With DFT-PBEsol, we obtain for the neutral nickel vacancy (V_Ni) (next to 8 Mn and 4 Ni) in Ni₆PtMn₅ (Pmmm) (24-atom simulation cell) a density of states within about 0.4 eV of the Fermi energy of 1.049 states/eV per atom, a degree of spin polarisation around EF of 26.13 %, a total spin magnetic moment of the cell of 40.78 μB and a maximum local spin moment of 3.425 μB. With DFT-PBEsol, we obtain for substitutional zirconium on the uranium site (Zr_U) in Al₃Ni₂U (Cmmm) (1-in-6 replacement) a density of states within about 0.4 eV of the Fermi energy of 1.032 states/eV per atom, a degree of spin polarisation around EF of 9.38 %, a total spin magnetic moment of the cell of 1.709 μB and a maximum local spin moment of 1.616 μB. Calculations on a neutral Ta-on-Si antisite in Ta4CoSi (I422) (24-atom cell) with r²SCAN+SOC yield a density of states within about 0.4 eV of the Fermi energy of 0.769 states/eV per atom. Calculations on substitutional bismuth on the silicon site (Bi_Si) (site 2 of 2) in Ge₉Si₂C (P3m1) (1-in-6 replacement) with DFT-PBEsol yield a density of states within about 0.4 eV of the Fermi energy of 0.158 states/eV per atom. Calculations on a neutral Pt vacancy (site 4 of 4) in Y3Pt8Cu (P1) (36-atom cell) with DFT-PBEsol yield a density of states within about 0.4 eV of the Fermi energy of 0.601 states/eV per atom. Calculations on CoMn₂Si (I4/mmm) with DFT (r2SCAN) (remark: doubtful: the cell may not be fully relaxed) yield a density of states within about 0.4 eV of the Fermi energy of 0.600 states/eV per atom. With optB88-vdW, we obtain for Hf substituting for W (site 2 of 3) in NbW6Mo (Cmmm) (1 in 24) a density of states within about 0.4 eV of the Fermi energy of 0.451 states/eV per atom. With hybrid DFT (HSE06), we obtain for WTiGe₂Si₂ (F222) a density of states within about 0.4 eV of the Fermi energy of 0.218 states/eV per atom. With hybrid DFT (HSE06), we obtain for the neutral silicon self-interstitial (Siᵢ) in Rh₆SrGe₃Si (P-6m2) (33-atom simulation cell) a density of states within about 0.4 eV of the Fermi energy of 0.259 states/eV per atom. With vdW-DF2, we obtain for Pd₄LaSr₃ (P4/mmm) a density of states within about 0.4 eV of the Fermi energy of 0.367 states/eV per atom. With DFT-PBEsol, we obtain for the neutral copper vacancy (V_Cu) in MnCu₃LiSe₄ (P-43m) (36-atom simulation cell) a density of states within about 0.4 eV of the Fermi energy of 0.452 states/eV per atom, a degree of spin polarisation around EF of 79.81 %, a total spin magnetic moment of the cell of 11 μB and a maximum local spin moment of 3.092 μB. Calculations on Sc3Ir2Ni (P-3m1) with DFT-PBEsol yield a density of states within about 0.4 eV of the Fermi energy of 0.488 states/eV per atom. Calculations on SnPdZr (P6₃/mmc) with DFT (r2SCAN) yield a density of states within about 0.4 eV of the Fermi energy of 0.615 states/eV per atom. With HSEsol, we obtain for neutral rhodium on the bismuth site (Rh_Bi) in BiRh₂MgO₆ (R3) (40-atom simulation cell) (remark: doubtful: the average over energy may be far from the value at the Fermi level itself, and can even change the other way) a density of states within about 0.4 eV of the Fermi energy of 0.186 states/eV per atom. Calculations on TiCuGa (P-62m) with r²SCAN+SOC yield a density of states within about 0.4 eV of the Fermi energy of 0.551 states/eV per atom. With r²SCAN-L, we obtain for ordered Ir₃In₀.₅Al₀.₅ (P4/mmm) a density of states within about 0.4 eV of the Fermi energy of 0.943 states/eV per atom. Calculations on substitutional calcium on the strontium site (Ca_Sr) (next to 1 Au and 2 Pd) in AuPd₅Sr₈ (I-4) (1-in-16 replacement) with DFT (r2SCAN) yield a density of states within about 0.4 eV of the Fermi energy of 0.464 states/eV per atom. With DFT-PBEsol, we obtain for substitutional fluorine on the nitrogen site (F_N) (site 1 of 3) in VHf₆CN₆ (I4/mmm) (16.7% F substitution) a density of states within about 0.4 eV of the Fermi energy of 0.386 states/eV per atom. Calculations on substitutional gallium on the boron site (Ga_B) (10-fold site) in Mo₅B₃ (Fmmm) (1-in-12 replacement) with SG4 yield a density of states within about 0.4 eV of the Fermi energy of 0.525 states/eV per atom. With DFT-PBEsol, we obtain for Al₇AgLa₂ (P-4m2) a density of states within about 0.4 eV of the Fermi energy of 0.391 states/eV per atom. With DFT (r2SCAN), we obtain for Ag substituting for Ni (site 2 of 4) in Mn2Fe5Ni7 (P4/mmm) (14.3% Ag) a density of states within about 0.4 eV of the Fermi energy of 0.585 states/eV per atom, a degree of spin polarisation around EF of -42.09 % and a maximum local spin moment of 3.481 μB. Calculations on the neutral barium vacancy (V_Ba) in RhFeBaP₂ (I-4m2) (25-atom simulation cell) with vdW-DF-cx yield a density of states within about 0.4 eV of the Fermi energy of 0.406 states/eV per atom. With r²SCAN+SOC, we obtain for ordered SrAu₂Ga₁.₅Al₀.₅ (C222) a density of states within about 0.4 eV of the Fermi energy of 0.415 states/eV per atom. Calculations on substitutional copper on the palladium site (Cu_Pd) in Sn₃Ag₅Au₃Pd (P3m1) (1-in-4 replacement) with DFT-PBEsol yield a density of states within about 0.4 eV of the Fermi energy of 0.336 states/eV per atom. With DFT (LDA), we obtain for substitutional gallium on the scandium site (Ga_Sc) in AlB2-type ScB₂ (12.5% Ga substitution) a density of states within about 0.4 eV of the Fermi energy of 0.298 states/eV per atom. With r²SCAN+rVV10, we obtain for a neutral Se-on-Mo antisite (next to 5 Se and 1 Te) in Ta2Mo2Se7Te (Pm) (24-atom cell) a density of states within about 0.4 eV of the Fermi energy of 0.404 states/eV per atom. With r²SCAN+SOC, we obtain for substitutional carbon on the nitrogen site (C_N) in In₅N₂As₃ (Cm) (1-in-6 replacement) a density of states within about 0.4 eV of the Fermi energy of 0.160 states/eV per atom. With MS1, we obtain for substitutional iridium on the titanium site (Ir_Ti) in AlB2-type TiB₂ (P6/mmm) (1-in-8 replacement) a density of states within about 0.4 eV of the Fermi energy of 0.227 states/eV per atom. Calculations on substitutional silver on the aluminum site (Ag_Al) in NiAs-type AlP (1-in-24 replacement) with r²SCAN+SOC yield a density of states within about 0.4 eV of the Fermi energy of 0.203 states/eV per atom. With DFT (r2SCAN), we obtain for F substituting for O in Zr3O (P6322) (1 in 6) a density of states within about 0.4 eV of the Fermi energy of 0.619 states/eV per atom. With DFT (LDA), we obtain for Pb substituting for Cu in Cu3Sn (P63/mmc) (1 in 18) a density of states within about 0.4 eV of the Fermi energy of 0.271 states/eV per atom. Calculations on antifluorite PbMg₂ with DFT (r2SCAN) yield a density of states within about 0.4 eV of the Fermi energy of 0.075 states/eV per atom.